Computed values

Compound  Space group  Theory  Result
AgSH  Aem2, no. 39  r²SCAN+rVV10  per-axis rms displacement of Ag atoms from equilibrium at 0 K 0.056 Å; per-axis rms displacement of H atoms from equilibrium at 0 K 0.166 Å; per-axis rms displacement of S atoms from equilibrium at 0 K 0.068 Å
Ba3AlSb3  Cmce, no. 64  r²SCAN+rVV10  per-axis rms displacement of Ba atoms from equilibrium at 0 K 0.043 Å; per-axis rms displacement of Al atoms from equilibrium at 0 K 0.054 Å; per-axis rms displacement of Sb atoms from equilibrium at 0 K 0.042 Å
Al2CS  P-4m2, no. 115  r2SCAN  per-axis rms displacement of Al atoms from equilibrium at 0 K 0.047 Å; per-axis rms displacement of C atoms from equilibrium at 0 K 0.053 Å; per-axis rms displacement of S atoms from equilibrium at 0 K 0.046 Å
Rh3Te4  C2/m, no. 12  r2SCAN  per-axis rms displacement of Rh atoms from equilibrium at 0 K 0.039 Å; per-axis rms displacement of Te atoms from equilibrium at 0 K 0.036 Å
CaBiGaB2O7  Cmm2, no. 35  r2SCAN  per-axis rms displacement of Ca atoms from equilibrium at 0 K 0.047 Å; per-axis rms displacement of Bi atoms from equilibrium at 0 K 0.032 Å; per-axis rms displacement of Ga atoms from equilibrium at 0 K 0.035 Å; per-axis rms displacement of B atoms from equilibrium at 0 K 0.051 Å; per-axis rms displacement of O atoms from equilibrium at 0 K 0.055 Å
RbBS3  P2_1/c, no. 14  r2SCAN  per-axis rms displacement of Rb atoms from equilibrium at 0 K 0.060 Å; per-axis rms displacement of B atoms from equilibrium at 0 K 0.061 Å; per-axis rms displacement of S atoms from equilibrium at 0 K 0.058 Å
alpha-Co2P2O7  P2_1/c, no. 14  r²SCAN+U  per-axis rms displacement of Co atoms from equilibrium at 0 K 0.042 Å; per-axis rms displacement of P atoms from equilibrium at 0 K 0.039 Å; per-axis rms displacement of O atoms from equilibrium at 0 K 0.057 Å
Ba3TiS5  I4/mcm, no. 140  r²SCAN+rVV10  per-axis rms displacement of Ba atoms from equilibrium at 0 K 0.041 Å; per-axis rms displacement of Ti atoms from equilibrium at 0 K 0.042 Å; per-axis rms displacement of S atoms from equilibrium at 0 K 0.060 Å
AgIn5Te8  P-42m  r²SCAN+rVV10  per-axis rms displacement of Ag atoms from equilibrium at 0 K 0.054 Å; per-axis rms displacement of In atoms from equilibrium at 0 K 0.044 Å; per-axis rms displacement of Te atoms from equilibrium at 0 K 0.043 Å
CsNdTe2  R-3m, no. 166  r²SCAN+rVV10  per-axis rms displacement of Cs atoms from equilibrium at 0 K 0.049 Å; per-axis rms displacement of Nd atoms from equilibrium at 0 K 0.039 Å; per-axis rms displacement of Te atoms from equilibrium at 0 K 0.041 Å
LaMg2ZnP3  P6_3/mmc, no. 194  r2SCAN  per-axis rms displacement of La atoms from equilibrium at 0 K 0.035 Å; per-axis rms displacement of Mg atoms from equilibrium at 0 K 0.059 Å; per-axis rms displacement of Zn atoms from equilibrium at 0 K 0.052 Å; per-axis rms displacement of P atoms from equilibrium at 0 K 0.051 Å
Li2SnS3  C2/c  r2SCAN  per-axis rms displacement of Li atoms from equilibrium at 0 K 0.109 Å; per-axis rms displacement of Sn atoms from equilibrium at 0 K 0.037 Å; per-axis rms displacement of S atoms from equilibrium at 0 K 0.053 Å
ordered Sb2Se1.5S1.5  Pmc2_1, no. 26  r²SCAN+rVV10  per-axis rms displacement of Sb atoms from equilibrium at 0 K 0.045 Å; per-axis rms displacement of Se atoms from equilibrium at 0 K 0.046 Å; per-axis rms displacement of S atoms from equilibrium at 0 K 0.057 Å
kyanite (Al2SiO5)  P-1, no. 2  r2SCAN  per-axis rms displacement of Al atoms from equilibrium at 0 K 0.042 Å; per-axis rms displacement of Si atoms from equilibrium at 0 K 0.037 Å; per-axis rms displacement of O atoms from equilibrium at 0 K 0.048 Å
Ca2FeNbO6  P2_1/c, no. 14  r²SCAN+U  per-axis rms displacement of Ca atoms from equilibrium at 0 K 0.049 Å; per-axis rms displacement of Fe atoms from equilibrium at 0 K 0.039 Å; per-axis rms displacement of Nb atoms from equilibrium at 0 K 0.031 Å; per-axis rms displacement of O atoms from equilibrium at 0 K 0.057 Å
calcium-ferrite-type CaCr2O4  -  r²SCAN+U  per-axis rms displacement of Ca atoms from equilibrium at 0 K 0.043 Å; per-axis rms displacement of Cr atoms from equilibrium at 0 K 0.035 Å; per-axis rms displacement of O atoms from equilibrium at 0 K 0.050 Å
Rb2CeSc2S6  C2/m  r²SCAN+rVV10  per-axis rms displacement of Rb atoms from equilibrium at 0 K 0.053 Å; per-axis rms displacement of Ce atoms from equilibrium at 0 K 0.036 Å; per-axis rms displacement of Sc atoms from equilibrium at 0 K 0.048 Å; per-axis rms displacement of S atoms from equilibrium at 0 K 0.053 Å
Sr5Co2N4  P4/ncc  r2SCAN  per-axis rms displacement of Sr atoms from equilibrium at 0 K 0.042 Å; per-axis rms displacement of Co atoms from equilibrium at 0 K 0.044 Å; per-axis rms displacement of N atoms from equilibrium at 0 K 0.066 Å
Ca3SbP  Pnma, no. 62  r²SCAN+rVV10  per-axis rms displacement of Ca atoms from equilibrium at 0 K 0.058 Å; per-axis rms displacement of Sb atoms from equilibrium at 0 K 0.045 Å; per-axis rms displacement of P atoms from equilibrium at 0 K 0.052 Å
ordered Ga0.5Al1.5O3  P-1, no. 2  r2SCAN  per-axis rms displacement of Ga atoms from equilibrium at 0 K 0.035 Å; per-axis rms displacement of Al atoms from equilibrium at 0 K 0.042 Å; per-axis rms displacement of O atoms from equilibrium at 0 K 0.050 Å
La2OTe2  Ibam, no. 72  r²SCAN+rVV10  per-axis rms displacement of La atoms from equilibrium at 0 K 0.037 Å; per-axis rms displacement of O atoms from equilibrium at 0 K 0.061 Å; per-axis rms displacement of Te atoms from equilibrium at 0 K 0.040 Å
CaGa2O4  Pna2_1, no. 33  r2SCAN  per-axis rms displacement of Ca atoms from equilibrium at 0 K 0.050 Å; per-axis rms displacement of Ga atoms from equilibrium at 0 K 0.039 Å; per-axis rms displacement of O atoms from equilibrium at 0 K 0.059 Å
breyite (CaSiO3)  P-1  r2SCAN  per-axis rms displacement of Ca atoms from equilibrium at 0 K 0.049 Å; per-axis rms displacement of Si atoms from equilibrium at 0 K 0.042 Å; per-axis rms displacement of O atoms from equilibrium at 0 K 0.057 Å
SrPtIn2  Cmcm, no. 63  r2SCAN  per-axis rms displacement of Sr atoms from equilibrium at 0 K 0.045 Å; per-axis rms displacement of Pt atoms from equilibrium at 0 K 0.034 Å; per-axis rms displacement of In atoms from equilibrium at 0 K 0.040 Å
MgGa2Te4  I-4, no. 82  r²SCAN+rVV10  per-axis rms displacement of Mg atoms from equilibrium at 0 K 0.063 Å; per-axis rms displacement of Ga atoms from equilibrium at 0 K 0.047 Å; per-axis rms displacement of Te atoms from equilibrium at 0 K 0.042 Å
Mn6SbO12  R-3, no. 148  r²SCAN+U  per-axis rms displacement of Mn atoms from equilibrium at 0 K 0.039 Å; per-axis rms displacement of Sb atoms from equilibrium at 0 K 0.029 Å; per-axis rms displacement of O atoms from equilibrium at 0 K 0.057 Å
Na3WO4F  Pnma, no. 62  r2SCAN  per-axis rms displacement of Na atoms from equilibrium at 0 K 0.066 Å; per-axis rms displacement of W atoms from equilibrium at 0 K 0.034 Å; per-axis rms displacement of O atoms from equilibrium at 0 K 0.070 Å; per-axis rms displacement of F atoms from equilibrium at 0 K 0.065 Å
Ag5Cr2F12  C2/m, no. 12  r²SCAN+U  per-axis rms displacement of Ag atoms from equilibrium at 0 K 0.048 Å; per-axis rms displacement of Cr atoms from equilibrium at 0 K 0.043 Å; per-axis rms displacement of F atoms from equilibrium at 0 K 0.070 Å
Sr2Pd2Al  Fdd2  r2SCAN  per-axis rms displacement of Sr atoms from equilibrium at 0 K 0.046 Å; per-axis rms displacement of Pd atoms from equilibrium at 0 K 0.044 Å; per-axis rms displacement of Al atoms from equilibrium at 0 K 0.057 Å
Li2CeP2  P-3m1, no. 164  r2SCAN  per-axis rms displacement of Li atoms from equilibrium at 0 K 0.090 Å; per-axis rms displacement of Ce atoms from equilibrium at 0 K 0.034 Å; per-axis rms displacement of P atoms from equilibrium at 0 K 0.052 Å
KScS2  R-3m, no. 166  r2SCAN  per-axis rms displacement of K atoms from equilibrium at 0 K 0.059 Å; per-axis rms displacement of Sc atoms from equilibrium at 0 K 0.047 Å; per-axis rms displacement of S atoms from equilibrium at 0 K 0.051 Å
CaV2O4  P2_1/c, no. 14  r²SCAN+U  per-axis rms displacement of Ca atoms from equilibrium at 0 K 0.044 Å; per-axis rms displacement of V atoms from equilibrium at 0 K 0.037 Å; per-axis rms displacement of O atoms from equilibrium at 0 K 0.052 Å